{"formula": "LaIr2", "sg": "Fd-3m", "xc": "PBE", "remark": "doubtful: the average over energy may be far from the value at the Fermi level itself, and can even change the other way", "density of electronic states g(E) within roughly 0.4 eV on either side of the Fermi level [states/eV per atom]": 0.709}
{"formula": "Si₄GeSn₃", "sg": "Cm", "case": "Sb_Ge center, 1 in 4", "xc": "PBE", "density of electronic states g(E) within roughly 0.4 eV on either side of the Fermi level [states/eV per atom]": 0.139}
{"formula": "NbWSe₃Te", "sg": "P3m1", "case": "Ta_Nb center, 1 in 4", "xc": "rev-vdW-DF2", "remark": "doubtful: the cells may differ in a second way, such as a distortion that only some of them made, so their differences needn't come from the stated change", "density of electronic states g(E) within roughly 0.4 eV on either side of the Fermi level [states/eV per atom]": 0.485}
{"formula": "Ti₇Nb₃Si₆", "sg": "P6̄2m", "case": "Hf_Ti center (15-fold site), 1 in 14", "xc": "r²SCAN", "density of electronic states g(E) within roughly 0.4 eV on either side of the Fermi level [states/eV per atom]": 0.736}
{"formula": "Hf₂CN", "sg": "P2/m", "xc": "r²SCAN", "density of electronic states g(E) within roughly 0.4 eV on either side of the Fermi level [states/eV per atom]": 0.216}
{"formula": "HfAl", "sg": "P4/mmm", "case": "Nb_Hf center, 6.25% Nb", "xc": "LAK", "density of electronic states g(E) within roughly 0.4 eV on either side of the Fermi level [states/eV per atom]": 0.600}
{"formula": "TaNbVN3", "sg": "P3m1", "case": "Hf substituting for Ta, 1 in 4", "xc": "LDA", "remark": "doubtful", "density of electronic states g(E) within roughly 0.4 eV on either side of the Fermi level [states/eV per atom]": 0.233}
{"formula": "Si₂CGe", "sg": "R3m", "case": "P_Ge center, 14.3% P", "xc": "GFN1-xTB (tight binding)", "density of electronic states g(E) within roughly 0.4 eV on either side of the Fermi level [states/eV per atom]": 0.237}
{"formula": "Pd₂Au", "sg": "Immm", "case": "neutral Va_Au center, 27-atom cell", "xc": "PBEsol", "remark": "doubtful", "density of electronic states g(E) within roughly 0.4 eV on either side of the Fermi level [states/eV per atom]": 1.136}
{"formula": "hexagonal close-packed Re", "case": "neutral Reᵢ center, 36-atom cell", "xc": "LDA", "remark": "doubtful: the cell's symmetry or starting geometry may have kept it from a lower structure", "density of electronic states g(E) within roughly 0.4 eV on either side of the Fermi level [states/eV per atom]": 0.775}
{"formula": "Fe3Co2Pd", "sg": "P4/mmm", "xc": "PW91", "density of electronic states g(E) within roughly 0.4 eV on either side of the Fermi level [states/eV per atom]": 0.723, "spin polarization near EF [%]": -58.42, "maximum site-projected spin moment [μ_B]": 2.988}
{"formula": "fcc Co", "case": "neutral Hᵢ center, 27-atom cell", "xc": "PBE", "density of electronic states g(E) within roughly 0.4 eV on either side of the Fermi level [states/eV per atom]": 1.096, "spin polarization near EF [%]": -56.74, "total spin magnetic moment of the cell [μ_B]": 42.26, "maximum site-projected spin moment [μ_B]": 1.621}
{"formula": "Hf₂TiC₃", "sg": "Immm", "case": "N_C center (site 1 of 2), 16.7% N", "xc": "LDA", "density of electronic states g(E) within roughly 0.4 eV on either side of the Fermi level [states/eV per atom]": 0.179}
{"formula": "RbAgF₃", "sg": "Pm3̄m", "case": "neutral Va_F center, 35-atom cell", "xc": "LDA", "density of electronic states g(E) within roughly 0.4 eV on either side of the Fermi level [states/eV per atom]": 0.241}
{"formula": "RbC₈", "sg": "P6/mmm", "xc": "PBEsol", "remark": "doubtful", "density of electronic states g(E) within roughly 0.4 eV on either side of the Fermi level [states/eV per atom]": 0.210}
{"formula": "TiNbFe4", "sg": "P63mc", "xc": "rSCAN", "remark": "doubtful", "density of electronic states g(E) within roughly 0.4 eV on either side of the Fermi level [states/eV per atom]": 0.909, "spin polarization near EF [%]": -6.54, "maximum site-projected spin moment [μ_B]": 2.052}
{"formula": "LaB₆", "sg": "Pm3̄m", "case": "neutral Laᵢ center, 28-atom cell", "xc": "LDA", "density of electronic states g(E) within roughly 0.4 eV on either side of the Fermi level [states/eV per atom]": 0.232}
{"formula": "Ag₇In₃", "sg": "P3m1", "case": "Sn_In center (site 3 of 3), 11.1% Sn", "xc": "PBE+D3", "remark": "doubtful", "density of electronic states g(E) within roughly 0.4 eV on either side of the Fermi level [states/eV per atom]": 0.346}
{"formula": "ZnSiP2", "sg": "R3m", "case": "Se substituting for P (next to 1 Si and 3 Zn), 1 in 14", "xc": "PBEsol", "density of electronic states g(E) within roughly 0.4 eV on either side of the Fermi level [states/eV per atom]": 0.162}
{"formula": "TiZrCN", "sg": "R3m", "xc": "r²SCAN", "density of electronic states g(E) within roughly 0.4 eV on either side of the Fermi level [states/eV per atom]": 0.319}
{"formula": "NbMoSe₄", "sg": "P6̄m2", "case": "Fe_Mo center, 1 in 4", "xc": "rev-vdW-DF2", "density of electronic states g(E) within roughly 0.4 eV on either side of the Fermi level [states/eV per atom]": 0.545, "spin polarization near EF [%]": 12.90, "total spin magnetic moment of the cell [μ_B]": 1.539, "maximum site-projected spin moment [μ_B]": 1.437}
{"formula": "PbSi3C3Sn", "sg": "Pm", "xc": "PBE", "density of electronic states g(E) within roughly 0.4 eV on either side of the Fermi level [states/eV per atom]": 0.176}
{"formula": "RuBr3", "sg": "P63/mcm", "case": "Te substituting for Br, 1 in 18", "xc": "PBE+D3(BJ)", "density of electronic states g(E) within roughly 0.4 eV on either side of the Fermi level [states/eV per atom]": 0.607}
{"formula": "Mo₄S₃Te₅", "case": "As_Te center (site 2 of 5) in a sheet, 20% As", "xc": "r²SCAN", "density of electronic states g(E) within roughly 0.4 eV on either side of the Fermi level [states/eV per atom]": 0.402}